(100) Al8Au surface [I4/mmm, No. 139], slab thickness = 8.5 Å / HSE (remark: doubtful) / density of states within about 0.2 eV of the Fermi energy: 0.296 states/eV per atom
HfNTa [P4/nmm, No. 129] / TASK / density of states within about 0.2 eV of the Fermi energy: 0.395 states/eV per atom